Calculated properties

1. tetragonal HfU<sub>3</sub>N<sub>4</sub> (I4/mmm): r2SCAN meta-GGA density 14.32 g/cm³, energy above competing phases 79 meV/atom, cohesive energy 6.81 eV/atom, states at Fermi level 0.91 per eV per atom
2. tetragonal AuBaGe<sub>2</sub>Si (I4mm): r2SCAN meta-GGA density 7.71 g/cm³, cohesive energy 4.03 eV/atom, states at Fermi level 0.23 per eV per atom